Computed values

Task: estimate the HSE result for the (11-20) face of intermetallic Ti2PtNiAl2 (P-6m2) (6.5 Å thick film).
Answer: WF 4.8 eV

Task: estimate the r²SCAN result for the (11-20) face of Zr4SiC2P (P-6m2) (8.4 Å thick film).
Answer: WF 3.1 eV

Task: estimate the GGA-PBEsol result for the (001) surface of Pd8CuGe2 (Immm) (17.2 Å film).
Answer: WF 5.0 eV

Q: What does HSEsol give for the (110) face of intermetallic Ag2In3 (C2/m) (9.0 Å thick film) (remark: doubtful)?
A: The WF is 4.0 eV.